r²SCAN predicts that a neutral indium vacancy defect (Vac_In) in ordered In₀.₅Ga₀.₅P in R3̄m, rhombohedral (simulation box of 32 atoms) has a mean radial displacement of the defect's first coordination shell (positive outward) of -0.032 Å and a greatest distance moved by any host atom of 0.598 Å.
r²SCAN predicts that a neutral indium vacancy defect (Vac_In) in ordered LiIn₀.₅Al₀.₅Se₂ in I4̄2m, tetragonal (simulation box of 40 atoms) has a mean radial displacement of the defect's first coordination shell (positive outward) of -0.499 Å and a greatest distance moved by any host atom of 0.985 Å.